Calculated properties

| crystal | symmetry | functional | magnetization M [μB per atom] |
|---|---|---|---|
| WGa₄ | #229 | r2SCAN meta-GGA | 0.00 |